First-principles data

Calculations on triclinic C14H16AuS6 (space group P-1, no. 2) with r2SCAN+rVV10 yield an orbital-resolved DOS at E_F for Au 5d (eV⁻¹ per Au atom) of 0.067, an orbital-resolved DOS at E_F for C 2p (eV⁻¹ per C atom) of 0.058, an orbital-resolved DOS at E_F for H 1s (eV⁻¹ per H atom) of 0.002 and an orbital-resolved DOS at E_F for S 3p (eV⁻¹ per S atom) of 0.20. Calculations on tetragonal Pd5CdP (space group P4/mmm, no. 123) with DFT-r2SCAN yield an orbital-resolved DOS at E_F for Pd 4d (eV⁻¹ per Pd atom) of 0.20, an orbital-resolved DOS at E_F for Cd 4d (eV⁻¹ per Cd atom) of 0.017 and an orbital-resolved DOS at E_F for P 3p (eV⁻¹ per P atom) of 0.39. Calculations on Zr6Ni20P13 (space group P-6) with DFT-r2SCAN yield an orbital-resolved DOS at E_F for Zr 4d (eV⁻¹ per Zr atom) of 0.63, an orbital-resolved DOS at E_F for Ni 3d (eV⁻¹ per Ni atom) of 0.51 and an orbital-resolved DOS at E_F for P 3p (eV⁻¹ per P atom) of 0.23. With DFT-r2SCAN, we obtain for hexagonal LaPtAl (space group P-62m, no. 189) an orbital-resolved DOS at E_F for La 5d (eV⁻¹ per La atom) of 0.75, an orbital-resolved DOS at E_F for La 4f (eV⁻¹ per La atom) of 0.12, an orbital-resolved DOS at E_F for Pt 5d (eV⁻¹ per Pt atom) of 0.21 and an orbital-resolved DOS at E_F for Al 3p (eV⁻¹ per Al atom) of 0.64. With DFT-r2SCAN, we obtain for monoclinic SrCa2Fe6As6 (space group C2/m, no. 12) an orbital-resolved DOS at E_F for Sr 4d (eV⁻¹ per Sr atom) of 0.067, an orbital-resolved DOS at E_F for Ca 3d (eV⁻¹ per Ca atom) of 0.060, an orbital-resolved DOS at E_F for Fe 3d (eV⁻¹ per Fe atom) of 0.15, an orbital-resolved DOS at E_F for As 4s (eV⁻¹ per As atom) of 0.006 and an orbital-resolved DOS at E_F for As 4p (eV⁻¹ per As atom) of 0.047. With DFT-r2SCAN, we obtain for cubic YAu2Zn (space group Fm-3m, no. 225) an orbital-resolved DOS at E_F for Y 4d (eV⁻¹ per Y atom) of 0.95, an orbital-resolved DOS at E_F for Au 5d (eV⁻¹ per Au atom) of 0.073 and an orbital-resolved DOS at E_F for Zn 3d (eV⁻¹ per Zn atom) of 0.006. Calculations on TiTaNiPd (space group P4mm) with DFT-r2SCAN yield an orbital-resolved DOS at E_F for Ti 3d (eV⁻¹ per Ti atom) of 0.67, an orbital-resolved DOS at E_F for Ta 5d (eV⁻¹ per Ta atom) of 0.40, an orbital-resolved DOS at E_F for Ni 3d (eV⁻¹ per Ni atom) of 0.29 and an orbital-resolved DOS at E_F for Pd 4d (eV⁻¹ per Pd atom) of 0.13. Calculations on monoclinic ZrFe2Pd8 (space group C2/m, no. 12) with DFT-r2SCAN yield an orbital-resolved DOS at E_F for Zr 4d (eV⁻¹ per Zr atom) of 0.61, an orbital-resolved DOS at E_F for Fe 3d (eV⁻¹ per Fe atom) of 0.79 and an orbital-resolved DOS at E_F for Pd 4d (eV⁻¹ per Pd atom) of 0.27. Calculations on tetragonal SrCu6Sb2 (space group P4/mmm, no. 123) with DFT-r2SCAN yield an orbital-resolved DOS at E_F for Sr 4d (eV⁻¹ per Sr atom) of 0.26, an orbital-resolved DOS at E_F for Cu 3d (eV⁻¹ per Cu atom) of 0.11, an orbital-resolved DOS at E_F for Sb 5s (eV⁻¹ per Sb atom) of 0.025 and an orbital-resolved DOS at E_F for Sb 5p (eV⁻¹ per Sb atom) of 0.52. Calculations on La6Sn2GeTe3 (space group C2/m) with r2SCAN+rVV10 yield an orbital-resolved DOS at E_F for Te 5s (eV⁻¹ per Te atom) of 0.001 and an orbital-resolved DOS at E_F for Te 5p (eV⁻¹ per Te atom) of 0.045. With DFT-r2SCAN, we obtain for orthorhombic Y2NiRh2 (space group Immm, no. 71) an orbital-resolved DOS at E_F for Y 4d (eV⁻¹ per Y atom) of 0.28, an orbital-resolved DOS at E_F for Ni 3d (eV⁻¹ per Ni atom) of 0.65 and an orbital-resolved DOS at E_F for Rh 4d (eV⁻¹ per Rh atom) of 0.37. Calculations on monoclinic Ni2InGe (space group P21/m, no. 11) with DFT-r2SCAN yield an orbital-resolved DOS at E_F for Ni 3d (eV⁻¹ per Ni atom) of 0.36, an orbital-resolved DOS at E_F for In 5s (eV⁻¹ per In atom) of 0.054, an orbital-resolved DOS at E_F for In 5p (eV⁻¹ per In atom) of 0.28, an orbital-resolved DOS at E_F for Ge 4s (eV⁻¹ per Ge atom) of 0.051 and an orbital-resolved DOS at E_F for Ge 4p (eV⁻¹ per Ge atom) of 0.34. Calculations on monoclinic Sr3Zn7Ga4 (space group C2/m, no. 12) with DFT-r2SCAN yield an orbital-resolved DOS at E_F for Sr 4d (eV⁻¹ per Sr atom) of 0.49, an orbital-resolved DOS at E_F for Zn 3d (eV⁻¹ per Zn atom) of 0.009, an orbital-resolved DOS at E_F for Ga 4s (eV⁻¹ per Ga atom) of 0.034 and an orbital-resolved DOS at E_F for Ga 4p (eV⁻¹ per Ga atom) of 0.48. Calculations on cubic Cu2MnIn (space group Fm-3m, no. 225) with DFT-r2SCAN yield an orbital-resolved DOS at E_F for Cu 3d (eV⁻¹ per Cu atom) of 0.079, an orbital-resolved DOS at E_F for Mn 3d (eV⁻¹ per Mn atom) of 0.49, an orbital-resolved DOS at E_F for In 5s (eV⁻¹ per In atom) of 0.052 and an orbital-resolved DOS at E_F for In 5p (eV⁻¹ per In atom) of 0.35. Calculations on rhombohedral Mg4RhAg2 (space group R-3m, no. 166) with DFT-r2SCAN yield an orbital-resolved DOS at E_F for Rh 4d (eV⁻¹ per Rh atom) of 0.41 and an orbital-resolved DOS at E_F for Ag 4d (eV⁻¹ per Ag atom) of 0.022. Calculations on orthorhombic Cu11Sb3 (space group Amm2, no. 38) with DFT-r2SCAN yield an orbital-resolved DOS at E_F for Cu 3d (eV⁻¹ per Cu atom) of 0.071, an orbital-resolved DOS at E_F for Sb 5s (eV⁻¹ per Sb atom) of 0.033 and an orbital-resolved DOS at E_F for Sb 5p (eV⁻¹ per Sb atom) of 0.35. With DFT-r2SCAN, we obtain for rhombohedral Fe3GaC (space group R-3m, no. 166) an orbital-resolved DOS at E_F for Fe 3d (eV⁻¹ per Fe atom) of 0.67, an orbital-resolved DOS at E_F for Ga 4s (eV⁻¹ per Ga atom) of 0.006, an orbital-resolved DOS at E_F for Ga 4p (eV⁻¹ per Ga atom) of 0.066 and an orbital-resolved DOS at E_F for C 2p (eV⁻¹ per C atom) of 0.053. Calculations on tetragonal TiPd6Cu (space group P4/mmm, no. 123) with DFT-r2SCAN yield an orbital-resolved DOS at E_F for Ti 3d (eV⁻¹ per Ti atom) of 0.63, an orbital-resolved DOS at E_F for Pd 4d (eV⁻¹ per Pd atom) of 0.73 and an orbital-resolved DOS at E_F for Cu 3d (eV⁻¹ per Cu atom) of 0.27. With DFT-r2SCAN, we obtain for V2Ir9Pt (space group P4/mmm) an orbital-resolved DOS at E_F for V 3d (eV⁻¹ per V atom) of 0.77, an orbital-resolved DOS at E_F for Ir 5d (eV⁻¹ per Ir atom) of 0.66 and an orbital-resolved DOS at E_F for Pt 5d (eV⁻¹ per Pt atom) of 0.85. Calculations on D03 Mn3Si with DFT-r2SCAN yield an orbital-resolved DOS at E_F for Mn 3d (eV⁻¹ per Mn atom) of 0.64 and an orbital-resolved DOS at E_F for Si 3p (eV⁻¹ per Si atom) of 0.031. With DFT-r2SCAN, we obtain for La2MgAu3Al4 (space group P-4m2) an orbital-resolved DOS at E_F for La 5d (eV⁻¹ per La atom) of 0.88, an orbital-resolved DOS at E_F for La 4f (eV⁻¹ per La atom) of 0.088, an orbital-resolved DOS at E_F for Au 5d (eV⁻¹ per Au atom) of 0.091 and an orbital-resolved DOS at E_F for Al 3p (eV⁻¹ per Al atom) of 0.45. With r2SCAN+rVV10, we obtain for monoclinic Rb2TlCdBr6 (space group P21/c, no. 14) an orbital-resolved DOS at E_F for Tl 6s (eV⁻¹ per Tl atom) of 0.93, an orbital-resolved DOS at E_F for Tl 6p (eV⁻¹ per Tl atom) of 0.013, an orbital-resolved DOS at E_F for Cd 4d (eV⁻¹ per Cd atom) of 0.020 and an orbital-resolved DOS at E_F for Br 4p (eV⁻¹ per Br atom) of 0.25. Calculations on hexagonal Sr2Au2SbP (space group P-6m2, no. 187) with r2SCAN+rVV10 yield an orbital-resolved DOS at E_F for Sr 4d (eV⁻¹ per Sr atom) of 0.035, an orbital-resolved DOS at E_F for Au 5d (eV⁻¹ per Au atom) of 0.024, an orbital-resolved DOS at E_F for Sb 5s (eV⁻¹ per Sb atom) of 0.002, an orbital-resolved DOS at E_F for Sb 5p (eV⁻¹ per Sb atom) of 0.12 and an orbital-resolved DOS at E_F for P 3p (eV⁻¹ per P atom) of 0.059. With DFT-r2SCAN, we obtain for monoclinic Mg3ZnGa4 (space group C2/m, no. 12) an orbital-resolved DOS at E_F for Zn 3d (eV⁻¹ per Zn atom) of 0.015, an orbital-resolved DOS at E_F for Ga 4s (eV⁻¹ per Ga atom) of 0.085 and an orbital-resolved DOS at E_F for Ga 4p (eV⁻¹ per Ga atom) of 0.40.